Computed values

Task: estimate the LAK on r2SCAN geometries result for a Zn atom (bonded to 4 O; 3.44 Å from the defect) at interstitial H (charge -1; as H on metal; nearest metals Zn at 1.7 Å, In at 1.9 Å, Zn at 2.9 Å, In at 2.9 Å and In at 3.4 Å) in amorphous InGaZnO4 of low density (5.53 g/cm³) (remark: such values missed their lab check; a learned potential made the glass; usually not the lowest form at this charge).
Answer: zinc-67 quadrupolar coupling C_Q 28.5 MHz

Task: estimate the HSE06 on r2SCAN geometries result for a Zn atom (bonded to 4 O; 3.84 Å from the defect) at interstitial H (charge -1; as H on metal; nearest metals Zn at 1.6 Å, Zn at 1.8 Å, In at 2.2 Å, Zn at 2.6 Å and Zn at 3.4 Å) in amorphous In-Zn-O with In:Zn = 1:3 (remark: such values missed their lab check; a learned potential made the glass; usually not the lowest form at this charge; includes a lasting rearrangement of the glass).
Answer: zinc-67 quadrupolar coupling C_Q 12.3 MHz

Task: estimate the LAK on r2SCAN geometries result for a Zn atom (bonded to 4 O; 3.12 Å from the defect) at an O vacancy (charge 0; the missing O was bonded to 1 In, 1 Ga and 1 Zn; nearest metals Ga at 1.6 Å, Zn at 1.7 Å, In at 2.3 Å, In at 3.0 Å and Zn at 3.1 Å) in amorphous In-Ga-Zn oxide (In:Ga:Zn = 4:2:3) (remark: such values missed their lab check; a learned potential made the glass; the sign means little, as η is near 1).
Answer: zinc-67 quadrupolar coupling C_Q 25.6 MHz

Task: estimate the LAK on r2SCAN geometries result for a Zn atom (bonded to 4 O; 3.30 Å from the defect) at an O vacancy holding one H (charge +1; as H on metal; the missing O was bonded to 1 In and 3 Zn; nearest metals Zn at 1.9 Å, Zn at 2.0 Å, Zn at 2.1 Å, Zn at 2.7 Å and In at 3.0 Å) in amorphous In-Zn-O with In:Zn = 1:1 (remark: such values missed their lab check; a learned potential made the glass; includes a lasting rearrangement of the glass; the sign means little, as η is near 1).
Answer: zinc-67 quadrupolar coupling C_Q -17.5 MHz

Task: estimate the HSE06 on r2SCAN geometries result for a Zn atom (bonded to 4 O; 3.50 Å from the defect) at an O vacancy (charge +2; the missing O was bonded to 3 In and 1 Zn; nearest metals In at 2.1 Å, In at 2.2 Å, Zn at 2.4 Å, In at 2.8 Å and Zn at 3.5 Å) in non-crystalline In–Ga–Zn oxide with [In]:[Ga]:[Zn] = 1:1:2 (remark: such values missed their lab check; a learned potential made the glass; includes a lasting rearrangement of the glass).
Answer: zinc-67 quadrupolar coupling C_Q -29.3 MHz

Task: estimate the HSE06 on r2SCAN geometries result for a Zn atom (bonded to 4 O; 3.59 Å from the defect) at an O vacancy (charge +2; the missing O was bonded to 1 Ga and 3 Zn; nearest metals Zn at 1.8 Å, Zn at 2.3 Å, Zn at 2.3 Å, Ga at 2.3 Å and Ga at 3.2 Å) in amorphous In-Ga-Zn oxide (In:Ga:Zn = 1:1:4) (remark: such values missed their lab check; a learned potential made the glass; includes a lasting rearrangement of the glass).
Answer: zinc-67 quadrupolar coupling C_Q 16.5 MHz